Computed values

compound; case; theory; remark; segregation energy relative to the most stable bulk Ru site (negative = bound) [eV]
interstitial N at the asymmetric 70° grain boundary (10 -6 -4 1)/(8 -6 -2 -9) in hcp Ru; site ranked 118 of 130 from the most stable by a learned potential, 0.99 solute atoms per nm²; DFT (r2SCAN); not checked against measurements; -0.21